| Crystal | Space group | Method | Remark | Total magnetic moment per atom [μB per atom] |
|---|---|---|---|---|
| ThNiAsN | P4/nmm, no. 129 | r²SCAN+rVV10 | - | 0.00 |
| Y5In2As | Amm2 | DFT (r2SCAN) | - | 0.00 |
| TiVB4 | P6/mmm, no. 191 | DFT (r2SCAN) | - | 0.00 |
| Ta2BSe2 | P-3m1, no. 164 | r²SCAN+D4 | - | 0.00 |
| tetragonal BiOCl | P4/nmm | DFT (r2SCAN) | - | 0.00 |
| Hf2TiSiO8 | I-4 | r²SCAN+rVV10 | - | 0.00 |
| ScRhSb | Pnma, no. 62 | DFT (r2SCAN) | - | 0.00 |
| CrB-type HfAl | Cmcm, no. 63 | DFT (r2SCAN) | - | 0.00 |
| LaCuAl4Si2 | P4/mmm, no. 123 | DFT (r2SCAN) | - | 0.00 |
| KNaB10C2 | I4mm | DFT (r2SCAN) | - | 0.00 |
| YIr2 | P63/mmc, no. 194 | DFT (r2SCAN) | - | 0.00 |
| Mg6CoGe2H6 | I4/mmm | DFT (r2SCAN) | - | 0.00 |
| La2AcIn | P4/mmm, no. 123 | r²SCAN+rVV10 | - | 0.00 |
| AcTe2S | Cmcm, no. 63 | r²SCAN+rVV10 | - | 0.00 |
| AuCdSb | F-43m, no. 216 | DFT (PBEsol) | - | 0.00 |
| Li2AlGe | F-43m, no. 216 | DFT (r2SCAN) | - | 0.00 |
| tin hypothiodiphosphate | R-3, no. 148 | optB86b-vdW | - | 0.00 |
| Li2IrIn | F-43m, no. 216 | DFT (PBEsol) | - | 0.00 |
| InSnO3 | P-31m, no. 162 | DFT (r2SCAN) | - | 0.00 |
| scandium oxide fluoride | R-3m, no. 166 | DFT (r2SCAN) | - | 0.00 |
| elpasolite-type Cs2AgInF6 | - | hybrid DFT (HSE06) | - | 0.00 |
| Li4CuCl5 | Cmmm, no. 65 | r²SCAN+rVV10 | - | 0.00 |
| CsNaSb2Se4 | P2/c | r²SCAN+rVV10 | - | 0.00 |
| CaReB4 | Cmmm | DFT (r2SCAN) | - | 0.00 |
| potassium monofluorocarbonate | P1, no. 1 | DFT (r2SCAN) | - | 0.00 |
| manganese trichloride | R3, no. 146 | r²SCAN+rVV10 | - | 0.00 |
| Li2CrF4 | C2/m, no. 12 | r²SCAN+U | the magnetic order is undecided | 0.57 |
| PbHfCl6 | P-31c | r²SCAN+rVV10 | - | 0.00 |
| CsAgTe | P-6m2, no. 187 | r²SCAN+rVV10 | - | 0.00 |
| potassium palladium(II) chloride | P4/mmm, no. 123 | DFT (r2SCAN) | - | 0.00 |
| LiPt2In4 | P4/mmm, no. 123 | DFT (r2SCAN) | - | 0.00 |
| WMnSb | F-43m, no. 216 | DFT (r2SCAN) | - | 0.00 |